When Nb3Al2 (P4/mbm) is calculated with SOGGA, the V/N is 16.7 Å^3/atom.